Hf4Se3Te5 [P3m1], substitutional P on the Se site (P_{Se}) (site 3 of 3), 11.1% P doping
functional: GGA-PBE
density of states within about 0.4 eV of the Fermi level: 0.241 states/eV per atom

Si4C3Ge [Amm2]
functional: LAK
density of states within about 0.4 eV of the Fermi level: 0.088 states/eV per atom